First-principles data

According to r2SCAN+rVV10, an F atom (bonded to Si) of intact adsorbed SiF4 on clean monoclinic HfO2(001) surface (adsorbate coverage of 0.95 per nm²) (remark: the surface is metastable, as it has a lower form; at best metastable, as a reacted form is lower; a bond of the surface opens) has a bond length F-Si of 1.56 Å and a height above the adsorbate-free surface's top heavy atom of 2.6 Å.

At the r2SCAN+rVV10 level, a surface F atom (bonded to Si, and to Al of the adsorbate; level with the adsorbate-free surface's top heavy atom) beside intact adsorbed AlMe3 on (0001) face of beta-Si3N4 with surface densities of 6.0 nm⁻² F and 6.0 nm⁻² NH (adsorbate coverage of 0.67 per nm²) (remark: at best metastable, as a reacted form is lower) shows a bond length F-Si of 1.63 Å and a bond length F-Al (to the adsorbate) of 2.06 Å.

According to RPBE at r2SCAN's lattice, a F-for-C substitution neighboring a vanadium-for-Si substitution in 4H-silicon carbide (polytype 4H, total charge Q = -1, local symmetry Cs) has a bond length F-Si (at the defect) of 1.642 Å.